Calculated properties

Q: What does PBEsol give for GaAl2Sb3 in I-4m2?
A: The bulk modulus K is 53 GPa.

Q: What does PET-MAD-S 1.6 (machine-learned potential) give for hexagonal Ti-Nb compound Ti₉Nb in P6̄m2 (+3% axial strain in the [0001] direction)?
A: The average volume per atom is 17.9 Å³/atom.

Q: What does PET-OMat-S (machine-learned potential) give for trigonal sodium palladium carbide Na₂PdC₂ in P3̄m1 ((0001)-plane biaxial strain: +1.2%)?
A: The average volume per atom is 19.0 Å³/atom.

As measured, MgTiO3 (geikielite, R-3) has a density of 3.976 g/cm³ (single crystal, natural mineral, may contain a little Fe, specific gravity).
Task: estimate the PBEsol result for MgTiO3 in P4mm.
Answer: D_calc 3.264 g/cm^3, average nearest-neighbour interatomic distance 1.877 Å, lattice constant a 3.687 Å, lattice parameter c 4.496 Å and ⟨d⟩ from the Mg site to its 12 NNs 2.653 Å

Q: What does PBEsol give for rhombohedral cobalt iridium nickel silicide CoIrNi₂Si₈ in R3̄m?
A: The near-Fermi-level density of states (DOS, window half-width ≈ 0.4 eV) is 0.208 states/eV per atom.

Task: estimate the PBE+U result for orthorhombic CsVO₂F₂ in Pnma.
Answer: average volume per atom 21.9 Å³/atom

Task: estimate the GLLB-SC result for tetragonal CaMgNH in I4₁md.
Answer: theoretical bandgap 3.77 eV

Q: What does PBEsol give for rhombohedral cadmium indium aluminum oxide CdInAlO₄ in R3m?
A: The D_calc is 6.148 g/cm^3, the average nearest-neighbour interatomic distance is 1.997 Å, the lattice constant a is 3.321 Å, the lattice parameter c is 27.00 Å and the ⟨d⟩ from the Cd site to its 4 NNs is 2.155 Å.